DFT results

Ag3 Ni3 Sn2 (#6), uniaxially strained by -0.8% along [100] by PET-OMat-S (machine-learned potential) => mean atomic volume 16 Å3/atom
In2GaAs3 (Imm2) by PET-OMAD-S (machine-learned potential) => mean atomic volume 26 Å3/atom
orthorhombic Sr2Si, (010) in-plane biaxial strain of +1.5% by DFT-PBE => calculated direct band gap 0.331 eV
Ga2 In2 S1 Se3 (#156), ε_biax = +4.5% in the (0001) plane, all other strains zero by PET-OMat-S+D3(BJ) (machine-learned potential) (remark: without LO-TO splitting) => highest-frequency Γ mode without LO–TO splitting 259 cm-1